Calculated properties

AgNa5P2 (space group P63/mmc); r²SCAN; m_e* in the ab plane: 0.56 m₀; c-axis electron effective mass: 0.34 m₀
As4Nb7 (space group C2/m); r²SCAN; shear modulus G: 93.4 GPa; elastic modulus (E): 241 GPa; Poisson's ratio ν: 0.29; mass density: 8.41 g/cm³; inverse volume compressibility: 190 GPa; elastic anisotropy (universal index): 0.20
BrO4TmW (space group P-1); r²SCAN shifted to the HSE06 gap; n(589 nm) at 16° from the b axis: 1.95; n (λ = 589 nm, E at 21° to a): 2.01; index of refraction at 589 nm for light polarized perpendicular to the ab-plane: 2.05
Au4Sr3Zn7 (space group C2/m); r²SCAN; number of 5d electrons per gold atom in filled states: 9.8; occupied Au 5d band center relative to the Fermi level: -4.82 eV; number of 3d electrons per zinc atom in filled states: 10; occupied Zn 3d band center relative to the Fermi level: -7.47 eV
NbRh6Pt2 (space group C2/m); r²SCAN; number of 4d electrons per niobium atom in filled states: 4.0; occupied Nb 4d band center relative to the Fermi level: -3.22 eV; number of 4d electrons per rhodium atom in filled states: 8.2; occupied Rh 4d band center relative to the Fermi level: -2.84 eV; number of 5d electrons per platinum atom in filled states: 8.8; occupied Pt 5d band center relative to the Fermi level: -3.93 eV
OsSb2 (space group Pnnm); r²SCAN shifted to the HSE06 gap; calculated blueshift of the absorption onset from the bandgap: 0.62 eV; direct absorption edge (α = 10 μm⁻¹): 1.71 eV; linear absorption coefficient (direct transitions, 589 nm): 15 per μm; theoretical maximum power conversion efficiency of a 0.5 μm thick solar cell from direct absorption: 14.8 %
NpH2Cl8 (space group C2/m); r²SCAN+rVV10; Np-site μ_spin magnitude (incl. SOC): 1.23 Bohr magnetons; net μ_spin (SOC): 0.94 μB per formula unit
CuRh2Ta (space group Fm-3m); r²SCAN; elastic stiffness C11: 274 GPa; elastic stiffness C12: 235 GPa; elastic stiffness C44: 130 GPa